Computed values

1. CoNbNiSi₂ (I4̄m2): PBEsol lattice parameter along the a axis 3.557 Å, c 9.922 Å, calculated density 7.054 g/cm³, mean NN distance 2.330 Å, minimum distance between any two atoms 2.221 Å
2. alpha-cristobalite SiO2 (P41212), (001) surface, 8.8 Å film: MACE-MPA-0 (machine-learned potential) surface energy per unit area 1.90 J/m^2; vs experiment: SiO2 (amorphous): mean surface energy = 0.259 J/m² (296 K, heat of solution)
3. AuMg₃ (P6₃/mmc), (0001) facet, 17.0 Å film: PBEsol (remark: doubtful: it includes the strain energy of another functional's geometry) surface energy per unit area 0.97 J/m^2
4. CoNi₄ (C2/m): EAM (force field) softest optical mode frequency at q = 0 (negative if unstable) 156.7 cm⁻¹